DFT results

compound  space group  case  functional  remark  result
c-Si  -  nearest-neighbor O(i)–v(Si) pair, ground-state configuration in each charge state  DFT-HSE06  a charge isn't stable at this strain  change in formation energy at -2% biaxial strain in the (001) plane in the most favourable orientation (charge -1, Fermi level at the valence band top) -659 meV
MgO  Fm-3m  Li on Mg's site, in its lowest form at each charge  DFT-HSE06  the supercell may bias an open shell's anisotropy; a charge isn't stable at this strain; not checked against measurements  change in formation energy at -2% biaxial strain in the (001) plane in the most favourable orientation (charge +1, Fermi level at the valence band top) 71 meV